| formula | symmetry | functional | remark | magnetization M [μ_B/atom] |
|---|---|---|---|---|
| Nb4BAs3 | P63/mmc | PBEsol | - | 0.0 |
| AgInSe2 | R3m | r2SCAN+rVV10 | - | 0.0 |
| Rb2Tl2HgMn5Te8 | Pccm | r2SCAN+rVV10 | - | 0.0 |
| CuGeSiP3 | Cm | HSE06 | - | 0.0 |
| Ba3ZnSb2O9 | P-3m1 | r²SCAN | - | 0.0 |
| RbHgCdF6 | F-43m | r²SCAN | the magnetic order is undecided | 0.0 |
| ZnS | P42/mnm | HSEsol | - | 0.0 |
| cubic LaGaO3 | - | r²SCAN | - | 0.0 |
| Ca2Tm2Cu5O10 | P21/c | r2SCAN+U | 4f moments left out | 0.0 |
| MgBr2 | P-3m1 | r2SCAN+rVV10 | - | 0.0 |
| Pt3TeSe3 | R3m | vdW-DF3-opt2 | - | 0.0 |
| Mg9MnO8(AsO4)2 | R-3m | r2SCAN+U+rVV10 | - | 0.0 |
| CsKrF3 | Cmmm | r²SCAN | - | 0.0 |
| SnV6O8F6 | C2/m | r²SCAN | the magnetic order is undecided | 0.6 |
| B22P3Se4 | P-3m1 | r²SCAN | - | 0.0 |
| NaLaPt2O6 | Pmn21 | r²SCAN | - | 0.0 |
| In3TaO6 | P312 | r²SCAN | - | 0.0 |
| CaNb2CN2 | P-3m1 | r²SCAN | - | 0.0 |
| TlIn4 | I4/m | r2SCAN+rVV10 | - | 0.0 |
| MgBe4Te4S | P3m1 | r2SCAN+rVV10 | - | 0.0 |
| La7Mo7O30 | P-1 | r2SCAN+U | the magnetic order is undecided | 0.1 |
| CaScTa2O3N3 | R3 | HSE06 | - | 0.0 |
| Hf2O(SO4)3 | R-3c | r²SCAN | - | 0.0 |
| Hf2TiIr3BiSb2 | I-4m2 | r²SCAN | - | 0.0 |